We ran hybrid DFT (HSE06) on IrCo3 (Imm2) (+1.6% (001) biaxial strain, out-of-plane dimension fixed) and found that its magnetization M is 1.74 Bohr magnetons per atom. We ran DFT (PBEsol) on V2Mn4GeSi (P4/mmm) (100% unlike-species pairs, P4/mmm ordering) and found that its magnetization M is 0.22 Bohr magnetons per atom. When Fe3CoPd4 (C2/m) is calculated with DFT (PBEsol), the magnetization M is 1.50 Bohr magnetons per atom. When Ag5Ni3 (Amm2) is calculated with DFT (r2SCAN), the magnetization M is 0.20 Bohr magnetons per atom. We ran DFT-LDA on Ru2Ir3Co (Amm2) and found that its magnetization M is 0.09 Bohr magnetons per atom. We ran DFT (r2SCAN) on MnFe8Pd2Ni (Pmm2) ([001] axis strained by +2.4%, remaining dimensions unchanged) and found that its magnetization M is 2.28 Bohr magnetons per atom. We ran BLYP on Ni7Ag2 (P-62m) and found that its magnetization M is 0.44 Bohr magnetons per atom. When MgCoAl4O8 (F-43m) is calculated with DFT (PBEsol), the magnetization M is 0.21 Bohr magnetons per atom. We ran HLE17 on vanadium carbide (P-6m2) and found that its magnetization M is 0.47 Bohr magnetons per atom. When Fe2Co2Sn (R-3m) is calculated with HSE03, the magnetization M is 1.88 Bohr magnetons per atom. We ran DFT (r2SCAN) on Eu4MgIn3 (R-3m) and found that its magnetization M is 3.54 Bohr magnetons per atom. We ran rev-vdW-DF2 on KOsOCl4 (C2/m) and found that its magnetization M is 0.13 Bohr magnetons per atom. When CoAgRu6 (P2/m) (keeping the CoAgCu6 lattice) is calculated with DFT (r2SCAN), the magnetization M is 0.21 Bohr magnetons per atom. We ran DFT-LDA on Co2PtNiN (P4/mmm) (P = 10 GPa) and found that its magnetization M is 0.68 Bohr magnetons per atom. When Mn2Zn2N (P4/mmm) (keeping the Mn2Cu2N lattice) is calculated with PBEsol+SOC, the magnetization M is 1.00 Bohr magnetons per atom. We ran optB86b-vdW+U+SOC on Gd2CN2O2 (P-3m1) and found that its magnetization M is 1.99 Bohr magnetons per atom. We ran MS0 on CrRh2Sn (I4/mmm) and found that its magnetization M is 0.00 Bohr magnetons per atom. When KTmO2 (R-3m) is calculated with DFT (PBEsol), the magnetization M is 0.50 Bohr magnetons per atom. We ran DFT (PBEsol) on Ru2Ir9Co (P4/mmm) (remark: doubtful) and found that its magnetization M is 0.05 Bohr magnetons per atom. We ran TM on BaNi4O7 (P63/m) and found that its magnetization M is 0.33 Bohr magnetons per atom. When Ca3FeNb2O9 (P-3m1) (P = 3 GPa) is calculated with DFT-LDA (remark: doubtful: the run may have ended in a false, metastable or unconverged electronic or spin state), the magnetization M is 0.27 Bohr magnetons per atom. When PtCo2PdNi4 (Pmmm) is calculated with DFT (PBEsol), the magnetization M is 0.89 Bohr magnetons per atom. We ran hybrid DFT (HSE06) on FeZn3O4 (Amm2) (spins parallel) and found that its magnetization M is 0.50 Bohr magnetons per atom. When TiF3Cl (Pm-3m) is calculated with DFT (r2SCAN) (remark: doubtful: the run may have ended in a false, metastable or unconverged electronic or spin state), the magnetization M is 0.10 Bohr magnetons per atom.